Calculated properties

Within r²SCAN+rVV10 on rescaled r²SCAN geometries, boron trapped by the carbon vacancy in AlCV2 [P63/mmc] (remark: not checked against measurements) is found to have a log₁₀ cv for 50% B trapping at 100 °C (cv in vacancies per host atom) of -49.8, a log₁₀ cv for 50% B trapping at 400 °C (cv in vacancies per host atom) of -27.5 and a log₁₀ cv for 50% B trapping at 800 °C (cv in vacancies per host atom) of -17.1.